r²SCAN+rVV10 predicts that a Br atom (in Br3Si; bonded to Si, and to Hf of the surface; one of 2 alike) of reacted SiBr4 (split into Br3Si (on Hf and O) and Br (on Hf)) on bare monoclinic HfO2(-111) (coverage 0.76 per nm²) (remark: other products may be lower) has a bromine–silicon bond length of 2.23 Å, a r(Br_ads–Hf_surf) of 3.33 Å and a perpendicular height above the outermost heavy atom of the adsorbate-free substrate of 1.9 Å.